| Crystal | Case | Functional | Remark | Result |
|---|---|---|---|---|
| a-InGaZnO4 (cooling rate 270 K/ps) | Zn atom (bonded to 5 O; to 4 O without the defect; 3.61 Å from the defect) at an O vacancy (charge 0; the missing O was bonded to 2 In and 1 Ga; nearest metals Ga at 1.1 Å, In at 2.0 Å, In at 3.0 Å, Zn at 3.2 Å and In at 3.6 Å) | LAK on r2SCAN geometries | such values missed their lab check; a learned potential made the glass; includes a lasting rearrangement of the glass | electric quadrupole interaction constant C_Q(⁶⁷Zn) 12.2 MHz |
| non-crystalline In-Zn oxide of metal composition In:Zn = 1:3 | Zn atom (bonded to 4 O at 1.98 to 2.05 Å), sample 1, generated by quenching, no defect introduced | HSE06 on r2SCAN geometries | such values missed their lab check; a learned potential made the glass | electric quadrupole interaction constant C_Q(⁶⁷Zn) 21.7 MHz |
| non-crystalline Ga-Zn oxide of metal composition Ga:Zn = 1:5 | Zn atom (bonded to 4 O; 3.43 Å from the defect) at interstitial H (charge -1; as H on metal; nearest metals Zn at 1.7 Å, Zn at 2.0 Å, Zn at 2.2 Å, Zn at 3.0 Å and Ga at 3.2 Å) | DFT (r2SCAN) | such values missed their lab check; a learned potential made the glass; usually not the lowest form at this charge | electric quadrupole interaction constant C_Q(⁶⁷Zn) 20.0 MHz; quadrupole asymmetry parameter η 0.39 |